formula; symmetry; case; theory; remark; formation energy from the elements [eV per atom]
PdBa2Se; #166; -; HSE; -; -1.40
ZnPt3Sr2Ge4; #115; -; SevenNet-l3i5 (machine-learned potential); -; -0.72
Sc4GeTe3; #221; -; GAM; -; -0.47
TaSrSb2; #166; -; HSE; doubtful: it includes the strain energy of another functional's geometry; -0.39
Sn2InNi4Sb; #25; -; r²SCAN; -; -0.09
ZnSnPbS3; #107; -; LDA; doubtful: it includes the strain energy of another functional's geometry; -0.51
YbH4N2; #141; -; MS0; doubtful: it includes the strain energy of another functional's geometry; -0.73
Mn5Ge; #189; -; r2SCAN+rVV10; -; 0.31
BaCaMg4Bi4; Cmme; -; LDA; doubtful: it includes the strain energy of another functional's geometry; -0.57
Ta2Sn2S7Se; P3m1; -; TM; doubtful: it includes the strain energy of another functional's geometry; -0.77
ZnHg3S2Se2; #35; -; MS2; -; -0.27
PdZr3Hf3Sb2; #189; -; PET-OMat-S (machine-learned potential); -; -0.57
In4P2AsSb; #25; -; LDA; -; -0.15
RhSc2Mg; #123; -; LDA; -; -0.54
PtTaS4; #10; -; vdW-DF-C09; doubtful: it includes the strain energy of another functional's geometry; -0.82
Ca2Y3ScO8; Cm; -; GGA-PBEsol; -; -3.45
CeIn2; Cmmm; -; r²SCAN; -; -0.55
CuLaSb; #194; -; BEEF-vdW; -; -0.80
SrGeF; #166; -; MS2; doubtful: it includes the strain energy of another functional's geometry; -2.17
Sn2InFe3; #191; -; MACE-MPA-0 (machine-learned potential); not the ground state; 0.04
Ni3Co; #139; -; LDA; -; 0.00
SiAs2O7; #176; -; LDA; doubtful: it includes the strain energy of another functional's geometry; -1.80
YGe; #194; starting from the NiAs-type structure; SCAN; doubtful: it includes the strain energy of another functional's geometry; -0.64
Sn2InAg4Sb; #25; -; r²SCAN; -; 0.11